HSE06 predicts that the sulfur-antimony pair (S_Si–Sb_Si) in silicon (Si) (charge 0, spin 1/2, about C3v symmetry, nucleus: Sb with 3 Si at 2.54 Å, part of the defect, 3.87 Å from the atom with the most spin) (remark: the cell is far too small for this state; rough, as it's sensitive to the k-mesh; the isotropic part lacks core polarization) has an isotropic ¹²¹Sb hyperfine coupling a of 288 MHz and an axial ¹²¹Sb hyperfine coupling b (A∥ = a + 2b) of 1.17 MHz.